Computed values

Crystal & Case & Functional & Remark & Vertical CTL from q = -2 to q = -3 with respect to the GaN VBM [eV] & Structural relaxation energy after vertical charging, q = -2 to q = -3 [eV] & Vertical CTL from q = -3 to q = -2 with respect to the GaN VBM [eV] & Structural relaxation energy after vertical charging, q = -3 to q = -2 [eV] & ΔQ between the relaxed geometries of charge states -2 and -3 [amu^½ Å] \\
\hline
gallium vacancy near the heterointerface of pseudomorphic Al0.5Ga0.5N grown on GaN(0001) & 3.6 Å into the GaN from interface 1 (Ga-face (0001) GaN against Al0.5Ga0.5N), site bonded to 4 N & HSE06 & one site in one model; this method missed its lab check & 2.91 & 0.70 & 1.68 & 0.53 & 1.9 \\